Calculated properties

PBEsol run on trigonal Ga₂NP in P3m1, no. 156 finished: length of lattice vector a = 3.503 angstrom, unit-cell parameter c = 5.841 angstrom, density = 4.935 g/cm³, mean NN distance = 2.064 angstrom, smallest first-neighbour distance of nitrogen = 1.954 angstrom, distance from N to its farthest first-shell neighbor = 2.093 angstrom
PBE run on cubic ordered Cd₂Sn₀.₅Si₀.₅O₄ in F4̄3m, no. 216 (remark: doubtful) finished: hole eff. mass (directional harmonic avg.) = 1.393 m0